DFT results

rhombohedral lanthanum aluminium oxide was studied in MPB, on r²SCAN with the gap of HSE06, where its minimum wavelength for anomalous GVD in a waveguide equals 526 nm.